{"compound": "gaseous O3⁺", "system": "doublet, much stretched, cation of: ozone", "method": "ωB97X-D3(BJ)", "remark": "DFT may falsely share the charge between the ion's pieces", "ZPVE [eV]": 0.148}
{"compound": "vacuum-separated HfO2 (100) slab containing 6 cation planes and constructed from the non-centrosymmetric orthorhombic structure (space group Pca2_1)", "system": "polar axis c, with 2 HF taken up on each face per 25 Å² cell", "method": "HSE06 on r²SCAN+rVV10 geometries", "remark": "not checked against measurements; sensitive to the arrangement of H; the k-mesh can miss a band edge", "electron affinity measured from the bulk EC to the mean of the two surface vacuum levels [eV]": 2.25}
{"compound": "hydroxylated monoclinic ZrO2(-111), with 4.5 bridging OH per nm², carrying the product of O-H* + MoO2Cl2 → O-MoO2Cl* + HCl", "system": "H2 adsorbed, 1.33 nm² cell", "method": "rev-vdW-DF2//r²SCAN+rVV10", "remark": "not checked against measurements; the precursor's own reaction is doubtful", "adsorption energy for molecular (undissociated) adsorption, negative if favorable [eV]": -0.15}
{"compound": "a-InGaZnO4", "system": "O atom (neighbours Ga at 1.85 Å (which has 4 O), Ga at 1.86 Å (3 O), Zn at 1.98 Å (4 O); 2.42 Å from the defect) at an O vacancy (charge +1; the missing O was bonded to 2 Ga and 2 Zn; nearest metals Ga at 1.6 Å, Zn at 1.9 Å, Zn at 2.4 Å, Ga at 2.4 Å and Zn at 3.5 Å)", "method": "HSE06 on r²SCAN geometries", "remark": "not checked against measurements; a learned potential made the glass; this form is never the stable one in HSE06", "¹⁷O a_iso [MHz]": -41.9, "¹⁷O hyperfine coupling Axx (smallest-magnitude principal value) [MHz]": -31.0, "¹⁷O hyperfine tensor eigenvalue of second-largest magnitude [MHz]": -31.6, "oxygen-17 principal hyperfine parameter A of largest magnitude [MHz]": -63.1}
{"compound": "indium gallium oxide (amorphous, 2 In per 1 Ga)", "system": "Ga atom (bonded to 5 O; 3.74 Å from the defect) at an O vacancy holding two H (charge +2; as one H on metal and a hydroxyl; the missing O was bonded to 3 In and 1 Ga; nearest metals In at 2.1 Å, Ga at 2.1 Å, In at 2.4 Å, In at 2.6 Å and In at 3.3 Å)", "method": "LAK on r²SCAN geometries", "remark": "such values missed their lab check; a learned potential made the glass", "quadrupole interaction constant C_Q of the ⁷¹Ga nucleus [MHz]": -13.9}
{"compound": "gas-phase dissociation Ga(NEt2)2 → Ga(NEt2) + NEt2", "method": "ωB97M-V//ωB97X-D3(BJ)", "remark": "not checked against measurements", "0 K bond dissociation energy [eV]": 0.95}
{"compound": "zinc-blende GaP", "space_group": "F-43m", "system": "interstitial Ni", "method": "DD-RSH-CAM", "distance between Ni and its nearest neighbor P in the +2 charge state [Å]": 2.38, "distance between Ni and its nearest neighbor P in the +1 charge state [Å]": 2.37, "distance between Ni and its nearest neighbor P in the 0 charge state [Å]": 2.25}
{"compound": "Mo substituting for Ni at the (110) twin boundary in MnP-type NiSi", "system": "1.47 solute atoms per nm²", "method": "r²SCAN + Landauer transport", "remark": "this method missed its lab check on pure metals' clean boundaries; may not be converged", "increase in resistance-area product over the clean boundary [fΩ m²]": 0.43, "specific resistance (resistance × area) [fΩ m²]": 1.60, "1 − T̄ (T̄ = mean electron transmission probability) [%]": 49.2, "Landauer conductance divided by cross-sectional area [×10¹⁵ S/m²]": 0.3076}
{"compound": "net deposition reaction MoF6 (g) + 3⁄2 CH3OH (g) -> Mo (s) + 3⁄2 CO (g) + 6 HF (g)", "method": "r²SCAN+rVV10//rev-vdW-DF2", "remark": "this method missed its lab check, putting depositions too far uphill", "ΔE_elec of reaction [eV]": 4.23, "free energy change of the reaction at 200 °C, 1 bar of each gas [eV]": 0.59, "free energy change of the reaction at 300 °C, 1 bar of each gas [eV]": -0.11, "free energy change of the reaction at 400 °C, 1 bar of each gas [eV]": -0.80}
{"compound": "gas-phase dissociative ionization e⁻ + AlMe(OH) → AlMe⁺ + OH + 2 e⁻", "method": "PBE0-D3(BJ)//ωB97X-D3(BJ)", "remark": "not checked against measurements", "thermodynamic threshold energy at 0 K [eV]": 11.62}
{"compound": "Si(100)-(2×1) surface with every surface dimer terminated by one F per atom", "system": "etch step (*Ge)SiF3 + F(g) → *Ge• + SiF4(g) (F• breaking the last Si-Ge back bond, from the Si side; once the site has reacted with 2 F2; Ge in place of two of the site's Si neighbours), 1.18 nm² cell", "method": "rev-vdW-DF2//r²SCAN+rVV10", "remark": "r2SCAN+rVV10 missed its lab check on barriers; no saddle was found; other bonds change too; semilocal DFT tends to lower or remove radicals' barriers", "largest cumulative energy rise from any state to a later one on the reaction and desorption pathway [eV]": 0.36}
{"compound": "a bilayer of α-In2Se3 (fourfold side down) with its upper layer shifted 7/12 of the cell's long diagonal from AbBcA AbBcA stacking", "system": "sites lettered from the bottom, anions in capitals, AbBcA BcCaB is at 1/3", "method": "r²SCAN+rVV10", "remark": "not checked against measurements; rough, as the gap is nearly or fully closed; a layer's own planes slip at some shifts, so it may keep its form only by symmetry", "energy relative to AbBcA BcCaB stacking [meV per unit cell]": 12.32, "interlayer distance between facing atomic planes [Å]": 3.188, "potential step (top vacuum minus bottom vacuum) [mV]": -2493.4}
{"compound": "gaseous SnHCl3", "system": "name: trichlorohydridotin", "method": "r²SCAN-D4//ωB97X-D3(BJ)", "remark": "not checked against measurements", "vertical ionization potential [eV]": 11.07, "ionization energy (adiabatic) [eV]": 10.72, "vertical electron affinity (VEA) [eV]": 0.53, "adiabatic electron affinity (AEA) [eV]": 2.01, "VDE of the anion [eV]": 3.22}
{"compound": "ordered Hf0.5Zr0.5O2", "space_group": "No. 7", "system": "copper replacing hafnium, polar orthorhombic phase, Hf and Zr in alternate (001) planes, charge +1, spin 2, about C1 symmetry, nucleus: O with 2 Zr at 2.11 to 2.23 Å, 1 Hf at 2.21 Å and 1 Cu at 2.22 Å, 2.22 Å from the atom with the most spin", "method": "HSE06", "remark": "this charge is never the stable one; a lower, rearranged state exists", "atomic p spin population ρp (PAW sphere) [electrons]": 0.077}
{"compound": "4H-SiC", "space_group": "No. 186", "system": "magnesium replacing carbon, 4H polytype, quasi-cubic (k) C site, charge +4, Mg relaxed off the site, like an interstitial beside a vacancy", "method": "HSE06 (partly with r²SCAN force constants) + T-matrix", "remark": "not checked against measurements; the defect's scattering is probably a little low; a weak resonance can come from the cell's size; from a small supercell, whose images affect the defect strongly; rough, as an atom is too loosely held to be harmonic", "frequency of resonant phonon scattering [THz]": 1.0}
{"compound": "a-InGaZnO (In:Ga:Zn = 3:2:1)", "system": "O atom (bonded to 3 In; 2.87 Å from the defect) at an O vacancy (charge 0; the missing O was bonded to 3 In and 1 Ga; nearest metals Ga at 1.4 Å, In at 1.8 Å, In at 2.3 Å, In at 2.9 Å and Ga at 3.7 Å)", "method": "LAK on r²SCAN geometries", "remark": "such values missed their lab check; a learned potential made the glass; the structure isn't a minimum in HSE06", "¹⁷O quadrupole coupling constant (C_Q) [MHz]": 5.36}